Simulation summary

According to LC-ωPBE, WN$_2$ (space group Fd$\bar{3}$m) has a calculated widest gap near the Fermi level of 5.736 eV and a calculated gap between filled and empty levels of 5.736 eV. According to MGGAC, YZr$_3$ (space group P6$_3$/mmc) has a density of states within about 0.2 eV of the Fermi level of 0.740 states/eV per atom. According to r2SCAN, a neutral phosphorus interstitial (P$_{\mathrm{i}}$) in La$_3$PSe$_2$ (space group C2/m) (36-atom cell) has a largest shift of a host atom of 0.291 Å. At the r2SCAN level, Se substituting for Cl in K2SCl6 (space group Fm-3m) (1 in 24) shows a lattice constant a of 9.771 Å, a mean distance from the doped site to its nearest neighbour of 2.263 Å and a change in volume per atom of 1.214 %. At the vdW-DF3-opt2 level, the (110) surface of Ag2CuAl (space group P4mm) (8.5 Å film) shows a calculated band gap of 0.00 eV. According to r2SCAN, copper substituting for manganese (CuMn) (next to 12 Ni) in Mn$_2$FeCo$_2$Ni$_7$ (space group P4mm) (1 in 8) has a density of states within about 0.4 eV of the Fermi level of 0.733 states/eV per atom, a spin polarisation near the Fermi level of -50.06 %, a net spin moment of the cell of 69.15 μB and a largest spin moment on one atom of 3.615 μB. At the MS-B86bl level, Pd$_4$AuZn$_5$ (space group P4/mmm) shows a density of states within about 0.2 eV of the Fermi level of 0.258 states/eV per atom. At the r2SCAN+SOC level, Mg substituting for Sc in ScRhAu2 (space group P4/mmm) (1 in 8) shows a density of states within about 0.4 eV of the Fermi level of 0.174 states/eV per atom. According to r2SCAN, a neutral zirconium-on-hafnium antisite defect (ZrHf) (next to 9 Hf and 5 Pd) in Hf$_3$ZrPd$_2$ (space group P4mm) (24-atom cell) has a density of states within about 0.4 eV of the Fermi level of 0.642 states/eV per atom. At the HSE06 level, Ga$_2$AlPSb$_2$ (space group P1) shows a calculated widest gap near the Fermi level of 0.935 eV and a calculated gap between filled and empty levels of 0.935 eV. At the PBEsol level, the SrPd$_2$In(11$\bar{2}$0) surface (space group R$\bar{3}$m) (11.5 Å film) shows a density of states within about 0.2 eV of the Fermi level of 0.542 states/eV per atom. At the HISS level, the RbBeI$_3$(001) surface (space group C2/m) (6.0 Å film) shows an electron affinity of 1.44 eV.